With PBEsol ΔSCF on r²SCAN+rVV10 geometries, we obtain for a surface Ti atom (bonded to 6 O; 1.4 Å below the adsorbate-free surface's top heavy atom; one of 2 alike) beside intact adsorbed butanal on hydroxylated anatase TiO2(001), with 4.7 terminal OH per nm² (coverage 0.78 per nm²) (remark: the real surface's full reconstruction is left out; its calibration, in a metal, may not carry over; at best metastable, as a reacted form is lower; a bond of the surface opens; less sure for a transition metal in a compound) a Ti 2p3/2 core ionization energy (relative to the vacuum level of the surface with no adsorbate, calibrated using one experimental peak) of 463.14 eV.
Calculations on a surface Ti atom (bonded to 7 Si, and to F of the adsorbate; level with the adsorbate-free surface's top heavy atom) beside reacted SF4 (split into S (on Si and Ti), 3 × F (on Ti) and F (on Si and Ti)) on pristine (001) facet of C54-type TiSi₂ (areal coverage of 0.64 per square nanometer) with r²SCAN ΔSCF on r²SCAN+rVV10 geometries (remark: its lab check passed, but had no case like this; the thin slab distorts; the surface is metastable, as it has a lower form; its calibration, in a metal, may not carry over; other products may be lower) yield a BE(Ti 2p3/2) relative to the Fermi edge with single-line experimental calibration of 453.87 eV.
Calculations on a surface Ti atom (bonded to 5 N, and to Cl of the adsorbate; 0.1 Å above the adsorbate-free surface's top heavy atom) beside the adsorbed product of the step ZrCl4 → ZrCl3* + Cl* on bare TiN(100) (coverage 0.86 per nm²) with PBEsol ΔSCF on r²SCAN+rVV10 geometries (remark: its lab check passed, but had no case like this; its calibration, in a metal, may not carry over; the product may have lower forms) yield a BE(Ti 2p3/2) relative to the Fermi edge with single-line experimental calibration of 455.21 eV.
With RPBE ΔSCF on r²SCAN+rVV10 geometries, we obtain for a surface Ti atom (bonded to H and 9 Ti, and to 2 O of the adsorbate; 0.1 Å above the adsorbate-free surface's top heavy atom) beside reacted hexafluoroacetylacetone (enol) (split into C5HF4O2 (on Ti), 2 × F (on Ti) and H (on Ti)) on clean Ti(0001) (areal coverage of 0.84 per square nanometer) (remark: its lab check passed, but had no case like this; other products may be lower) a BE(Ti 2p3/2) relative to the Fermi edge with single-line experimental calibration of 454.07 eV and a Ti 2p3/2 CLS relative to the substrate component of 0.33 eV.